Simulation summary

Crystal	Symmetry	System	Theory	EA [eV]
Bi2S3	R-3m	isolated sheet, 1 layer	rev-vdW-DF2	5.47
argutite (GeO2)	-	(001) slab, 7.2 Å film	PBE	6.35